Simulation summary

rev-vdW-DF2 predicts that the band of the O-H stretch of hydrogen-bonded OH bonded to Hf and Si (one mode per cell) at the reacting site after the step Hf-O-H* + InMe3 → Hf-O-InMe2* + CH4 (earlier: HfCl4 binds at O-H and loses Cl as HCl, then H2O replaces the grafted group's Cl with OH, releasing HCl (three times)) on (101)-oriented alpha-cristobalite SiO2 with 4.9 Q3 Si-OH surface sites per nm² (supercell cross-section 1.6 nm²) (remark: such values missed their lab check in r2SCAN+rVV10; the product may have lower forms) has a harmonic wavenumber of 3497 cm-1.